Simulation summary

| Crystal | Symmetry | Case | Functional | Result | observed |
|---|---|---|---|---|---|
| AgAuIn₄ | No. 187 | - | r2SCAN | lattice parameter a 3.481 Å; c-axis length 13.10 Å; crystal density 9.233 g/cm^3; mean nearest-neighbour distance 2.870 Å | - |
| Mg₂ZrTiO₆ | No. 146 | +1.2% (112̄0) biaxial strain | r2SCAN | lattice parameter a 5.210 Å; c-axis length 28.33 Å; crystal density 4.290 g/cm^3; mean nearest-neighbour distance 1.969 Å; shortest O–neighbor distance in the first coordination shell 1.875 Å; maximum distance from O to its first-shell neighbors 2.249 Å | - |
| YWN3 | C2/c | at 7.5 GPa | HSE06 | lattice parameter a 10.63 Å; lattice parameter b 9.035 Å; c-axis length 5.976 Å; crystal density 7.657 g/cm^3; mean nearest-neighbour distance 1.908 Å; shortest W–neighbor distance in the first coordination shell 1.763 Å | - |
| SrCaS₂O₈ | No. 148 | uniaxial strain ε = -0.8% along [0001] | HSE06 | lattice parameter a 4.986 Å; c-axis length 21.82 Å; crystal density 3.391 g/cm^3; mean nearest-neighbour distance 1.654 Å; shortest O–neighbor distance in the first coordination shell 1.465 Å; maximum distance from O to its first-shell neighbors 1.468 Å | - |
| Sn₂ZrS₃Te₃ | No. 156 | uniaxial strain ε = +0.8% along [112̄0] | r2SCAN+rVV10 | lattice parameter a 3.864 Å; c-axis length 19.12 Å; crystal density 5.397 g/cm^3; mean nearest-neighbour distance 2.735 Å; shortest Sn–neighbor distance in the first coordination shell 2.624 Å; maximum distance from Sn to its first-shell neighbors 2.902 Å | - |
| Pb₅S₄Se | No. 87 | - | PBEsol | lattice parameter a 9.397 Å; c-axis length 5.943 Å; crystal density 7.869 g/cm^3; mean nearest-neighbour distance 2.942 Å | - |
| Zr4PbC2Se | P-6m2 | - | r2SCAN | lattice parameter a 3.445 Å; c-axis length 13.71 Å; crystal density 7.956 g/cm^3; mean nearest-neighbour distance 2.491 Å | - |
| TiAlB4 | P6/mmm | - | r2SCAN | lattice parameter a 3.002 Å; c-axis length 13.06 Å; crystal density 3.848 g/cm^3; mean nearest-neighbour distance 1.939 Å; shortest B–neighbor distance in the first coordination shell 1.733 Å; maximum distance from B to its first-shell neighbors 1.733 Å | - |
| Cd₂ZnS₂Se | No. 156 | at 6 GPa | PBEsol | lattice parameter a 3.924 Å; c-axis length 9.875 Å; crystal density 5.464 g/cm^3; mean nearest-neighbour distance 2.392 Å; shortest Zn–neighbor distance in the first coordination shell 2.343 Å; maximum distance from Zn to its first-shell neighbors 2.373 Å | - |
| Nb₂NiBi | No. 11 | +0.5% (010) biaxial strain | r2SCAN | lattice parameter a 6.072 Å; lattice parameter b 3.676 Å; c-axis length 6.873 Å; crystal density 10.25 g/cm^3; mean nearest-neighbour distance 2.605 Å; shortest Ni–neighbor distance in the first coordination shell 2.575 Å | - |
| ScFe₂Ga₄ | No. 139 | at 2 GPa | PBEsol | lattice parameter a 6.268 Å; c-axis length 4.946 Å; crystal density 7.444 g/cm^3; mean nearest-neighbour distance 2.520 Å; shortest Fe–neighbor distance in the first coordination shell 2.473 Å; maximum distance from Fe to its first-shell neighbors 2.576 Å | - |
| PdCo₂PtGe₂ | No. 38 | at 4.5 GPa | PBEsol | lattice parameter a 5.140 Å; lattice parameter b 4.394 Å; c-axis length 6.955 Å; crystal density 11.94 g/cm^3; mean nearest-neighbour distance 2.415 Å; shortest Ge–neighbor distance in the first coordination shell 2.387 Å | - |
| C2H3AgClN | P21/m | - | HSE06+D3 | lattice parameter a 3.955 Å; lattice parameter b 6.544 Å; c-axis length 8.965 Å; crystal density 2.667 g/cm^3; mean nearest-neighbour distance 1.388 Å; cell angle beta (conventional cell) 98.26 ° | - |
| Rh6IrPt | P4/mmm | - | r2SCAN | lattice parameter a 3.827 Å; c-axis length 7.659 Å; crystal density 14.88 g/cm^3; mean nearest-neighbour distance 2.689 Å | - |
| WSbBi | I4/mmm | +1.6% uniaxial strain along [001] | r2SCAN+rVV10 | lattice parameter a 3.236 Å; c-axis length 29.79 Å; crystal density 10.96 g/cm^3; mean nearest-neighbour distance 2.880 Å; shortest Sb–neighbor distance in the first coordination shell 2.944 Å; maximum distance from Sb to its first-shell neighbors 3.236 Å | - |
| Ag6Si2O7 | P2/c | - | r2SCAN | lattice parameter a 7.949 Å; lattice parameter b 5.288 Å; c-axis length 10.59 Å; crystal density 6.718 g/cm^3; mean nearest-neighbour distance 1.875 Å; cell angle beta (conventional cell) 115.1 ° | density 6.58 g/cm³ (monoclinic, single crystal) |